{"compound": "MoSeS", "space_group": "P-3m1", "system": "(0001) surface, ending in S over Mo", "method": "r2SCAN+rVV10", "surface energy per unit area [J/m²]": 0.18}
{"compound": "Ba2SrTeO6", "space_group": "C2/m, no. 12", "system": "(001) face, a half-occupied layer of Sr termination above O", "method": "r2SCAN meta-GGA", "surface energy per unit area [J/m²]": 1.10}
{"compound": "Zn3V4(PO4)6", "space_group": "P-1", "system": "(010) surface, ending in O (out of VO3) over VO2 (out of VO3) and P", "method": "r2SCAN+U", "surface energy per unit area [J/m²]": 0.92}
{"compound": "Ni2FeSe4", "space_group": "C2/m", "system": "(20-1) surface, ending in Se over Ni", "method": "r2SCAN meta-GGA", "surface energy per unit area [J/m²]": 0.28}
{"compound": "La3CrN5", "space_group": "I4/mcm, no. 140", "system": "(101) face, a half-occupied layer of N termination above N and La", "method": "r2SCAN meta-GGA", "surface energy per unit area [J/m²]": 1.08}
{"compound": "AgCd2InS4", "space_group": "Cm, no. 8", "system": "(010) face, AgCd2InS4 termination above AgCd2InS4", "method": "r2SCAN+rVV10", "surface energy per unit area [J/m²]": 0.53}
{"compound": "BaSc2(SeO3)4", "space_group": "P-1", "system": "(001) surface, ending in half a plane of BaSc over 2 O", "method": "r2SCAN meta-GGA", "surface energy per unit area [J/m²]": 0.69}
{"compound": "orthorhombic LaS2", "system": "(201) face, S termination above S and 2 S", "method": "r2SCAN meta-GGA", "surface energy per unit area [J/m²]": 0.57}